Simulation summary

With r²SCAN+rVV10, we obtain for the reaction Al-O + NH3 → Al-NH2 + H-O of one molecule with one Al-O bond in a-LaAlO3 (for a representative 1.76 Å bond between the Al under attack (bound to 4 O) and the leaving-group O (bound to 2 Al and 1 La, at 120° and 134° to the bond)) (remark: barely checked against measurements; a learned potential made the glass; other bonds change too; probably about 0.2 eV too low, to judge by coupled cluster on molecules; the search is unsure in glasses with a metal; the attacked bond doesn't fully break) a transition state energy E_TS (referenced to the free gas and pristine glass) of 1.91 eV and a reaction barrier measured from the molecule's most stable state beside the bond of 0.19 eV.
Calculations on the reaction Si-O + NH3 → Si-NH2 + H-O of one molecule with one Si-O bond in a-HfSiO4 (one bond chosen as representative, 1.62 Å long, coordination 4 O at the attacked Si and 2 Si at the leaving O, angle at that O 138°) with PBE0-D3(BJ) on r²SCAN+rVV10 geometries (remark: barely checked against measurements; a learned potential made the glass; other bonds change too; probably about 0.2 eV too low, to judge by coupled cluster on molecules; the search is unsure in glasses with a metal) yield a transition state energy E_TS (referenced to the free gas and pristine glass) of 2.24 eV.
Calculations on the reaction Ge-Se + H2O → Ge-OH + H-Se of one molecule with one Ge-Se bond in a-GeSe (arithmetic mean across 2 typical bonds) with rev-vdW-DF2 on r²SCAN+rVV10 geometries (remark: barely checked against measurements; a learned potential made the glass; probably about 0.2 eV too low, to judge by coupled cluster on molecules; many such bonds gave no path) yield a transition state energy E_TS (referenced to the free gas and pristine glass) of 1.44 eV.
Calculations on the reaction Si-O + H2S → Si-SH + H-O of one molecule with one Si-O bond in BPSG (Si28B6P4O75 model, Si:B:P = 14:3:2) (one site selected for low TS energy, d(Si–O) = 1.66 Å, ∠Si–O–P = 123°, attacked Si with 4 O neighbors, leaving O with 1 P and 1 Si) with PBE0-D3(BJ) on r²SCAN+rVV10 geometries (remark: barely checked against measurements; the glass is a bond-switching model; other bonds change too; probably about 0.2 eV too low, to judge by coupled cluster on molecules; includes a lasting rearrangement of the glass) yield a transition state energy E_TS (referenced to the free gas and pristine glass) of 0.99 eV.
Calculations on the ligand transfer F* + BCl3 → Cl* + BFCl2, which hands Cl to a top Al atom (originally bonded to 3 O and 3 F; already with 2 Cl in place of as many F) on fluorinated alpha-Al2O3(0001), 15.3 F/nm² (surface area of 1.37 nm² per cell) with rev-vdW-DF2//r²SCAN+rVV10 (remark: r2SCAN+rVV10 missed its lab check on barriers; a lower path may exist; a surface atom is also pulled from its site) yield a relative energy of the transition state, with the separated reactants as zero of 1.48 eV and a reverse activation energy from the adsorbed products of 0.66 eV.
Calculations on the etch step (*Si)(*SiF)2SiF + Cl(g) → (*Si)(*SiF)SiClF + *SiF• (Cl• breaking the Si-Si chain bond) on Si(110) surface with each topmost Si atom bonded to one F atom (simulation cell of 1.25 nm²) with RPBE//r²SCAN+rVV10 (remark: r2SCAN+rVV10 missed its lab check on barriers; a barrierless path may exist; a lower path may exist; any barrier to the etchant's arrival is left out; other bonds change too; semilocal DFT tends to lower or remove radicals' barriers; the saddle covers only a later part of the step; the saddle may be that of another motion; without the halogen atom's spin-orbit coupling) yield a transition-state energy minus the sum of the isolated reactant energies of 0.62 eV.
With HSE06-D3(BJ)//r²SCAN+rVV10 with a CCSD(T) cluster correction, we obtain for the etch step (*NH)SiF3 + HF(g) + H2O(g) → *NH2 + H2O(g) + SiF4(g) (HF breaking the last Si-N back bond, with H2O as the proton's relay) on (101) surface of α-cristobalite SiO2 with a single-silanol density of 4.9 nm⁻² (simulation cell of 1.63 nm²) (remark: r2SCAN+rVV10 missed its lab check on barriers; a lower path may exist; the reference surface relaxed to a lower form) a transition-state energy minus the sum of the isolated reactant energies of 0.00 eV.
With r²SCAN on r²SCAN+rVV10 geometries, we obtain for the reaction Si-CH3 + HBr → Si-Br + CH4 of one molecule with one Si-CH3 bond in low-k organosilicate glass (SiCOH) with a 1:3 CH3:Si ratio (Si30C10O55H30 supercell) (1.84 Å bond selected for a low-energy activated complex, first shell of 3 O and 1 C for the attacked Si, 3 H and 1 Si for the leaving C, Si–C–neighbor angles 111°, 111°, 111°) (remark: barely checked against measurements; the glass is a bond-switching model; probably about 0.2 eV too low, to judge by coupled cluster on molecules) a transition state energy E_TS (referenced to the free gas and pristine glass) of 1.55 eV and a reaction barrier measured from the molecule's most stable state beside the bond of 1.70 eV.
Calculations on the reaction Si-H + HBr → Si-Br + H2 of one molecule with one Si-H bond in a-SiC:H with 42 at.% H (modeled as Si40C44H60) (lowest identified by screening such bonds) with r²SCAN+rVV10 (remark: barely checked against measurements; the glass is a bond-switching model; probably about 0.2 eV too low, to judge by coupled cluster on molecules) yield a transition state energy E_TS (referenced to the free gas and pristine glass) of 0.43 eV.
Calculations on the etch step (*N)3Si(NH2) + HF(g) + NH3(g) → (*N)3SiF + NH3(g) + NH3(g) (HF replacing NH2, with NH3 as the proton's relay) on a-Si3N4 with 4.3 NH2/nm² and 4.3 NH/nm² (Si site, reactant r(Si-N) = 1.73, 1.73, 1.79, 1.79 Å, rupture of the 1.73 Å bond, A_cell = 1.16 nm²) with rev-vdW-DF2//r²SCAN+rVV10 (remark: r2SCAN+rVV10 missed its lab check on barriers; its edge-sharing tetrahedra may be unusually reactive; one patch of a glass that a learned potential made; one site of one small amorphous model; the surface is metastable, as it has a lower form) yield a transition-state energy minus the sum of the isolated reactant energies of -0.40 eV and a reverse activation energy relative to the adsorbed products of 1.21 eV.
Calculations on the reaction Ge-S + HCl → Ge-Cl + H-S of one molecule with one Ge-S bond in a-GeS2 (one bond chosen as representative, 2.21 Å long, coordination 4 S at the attacked Ge and 2 Ge at the leaving S, angle at that S 98°) with rev-vdW-DF2 on r²SCAN+rVV10 geometries (remark: barely checked against measurements; a learned potential made the glass; probably about 0.2 eV too low, to judge by coupled cluster on molecules; leaves out any barrier to the bond's final parting) yield a transition state energy E_TS (referenced to the free gas and pristine glass) of 1.01 eV and a reaction barrier measured from the molecule's most stable state beside the bond of 0.79 eV.
With PBE0-D3(BJ) on r²SCAN+rVV10 geometries, we obtain for the reaction Si-H + H2S → Si-SH + H2 of one molecule with one Si-H bond in H12Si108 model of a-Si:H with 10% H (single bond picked as typical, 1.49 Å, attacked Si with H/Si neighbour counts 1/3, leaving H with 1 Si neighbours) (remark: barely checked against measurements; a learned potential made the glass; other bonds change too; some cells of the glass have a lower form; probably about 0.2 eV too low, to judge by coupled cluster on molecules) a transition state energy E_TS (referenced to the free gas and pristine glass) of 1.72 eV.